compound	method	remark	result
isolated Cr atom on substrate-free 1H-NbS2 single layer with a through-thickness S divacancy, one S atom missing from each face at the same lateral site	RPBE on rev-vdW-DF2 geometries	not checked against measurements	trans-sheet penetration energy barrier measured from the as-landed position 2.01 eV
one Ni atom on free-standing monolayer 1H-MoSe2 with O in place of one Se of the upper face	HSE06+rVV10 on r²SCAN+rVV10 geometries	not checked against measurements; the path crosses beside the opening; a trap on the path costs more to leave	permeation barrier through the sheet from the upper side, relative to the adsorption site where the atom lands 0.99 eV; activation energy for passing through the sheet from below, starting from the landing site 1.34 eV
one Cr atom on free-standing pristine monolayer 1T-PtSe2	HSE06+rVV10 on r²SCAN+rVV10 geometries	not checked against measurements; may not be converged; a trap on the path costs more to leave; assumes that the spin changes freely	trans-sheet penetration energy barrier measured from the as-landed position 1.19 eV
one Mg atom on free-standing monolayer 1T-TiS2 with one S vacancy in the upper face	HSE06+rVV10 on r²SCAN+rVV10 geometries	not checked against measurements; a trap on the path costs more to leave; assumes that the spin changes freely	permeation barrier through the sheet from the upper side, relative to the adsorption site where the atom lands 1.53 eV; activation energy for passing through the sheet from below, starting from the landing site 2.12 eV